Calculations on LaYAg2Sn2 (space group P3m1) with r2SCAN meta-GGA yield a colour CIELAB (L*) of 78, a colour CIELAB (a*) of 1, a colour CIELAB (b*) of 4 and a colour CIELAB (C*) of 4.
Calculations on TaGdC₂ (space group No. 166) with r2SCAN meta-GGA yield a formation energy of -0.54 eV/atom.
With r2SCAN meta-GGA, we obtain for Zn₂Ru₂LaB (space group No. 123) a volume of 16.3 Å³/atom.
With r2SCAN meta-GGA, we obtain for GaBa₂F₈ (space group No. 2) a nearest neighbours (Ga–F) of 1.87 Å, a nearest neighbours (F–F) of 2.43 Å and a nearest neighbours (Ba–F) of 2.65 Å.